Formula & System & Theory & Remark & Result \\
\hline
the aqueous conversion of [In(HCO3)(OH)(H2O)4]⁺ (octahedral, singlet, ligand bound by 1 O, protonated at O) to [In(HCO3)(OH)(H2O)5]⁺ (pentagonal bipyramidal, singlet, ligand bound by 1 O, protonated at O) & balanced by liquid water; ligand, in any protonation state: carbonate & ωB97M-V/SMD//B3LYP-D4 with no outer waters & not checked against measurements & ΔG° at 25 °C 17.3 kJ/mol \\
gaseous Rh(hfac)(CO) & hfac: hexafluoroacetylacetonate & ωB97X-D3(BJ) & - & μ_tot 1.50 D \\